2H-WS2 (P6_3/mmc), N replacing S, 2H stacking, experimental cell dimensions, defect charge -1, trigonal C3v configuration; RPBE; average N–W bond length over 3 bonds to the defect N: 2.036 Å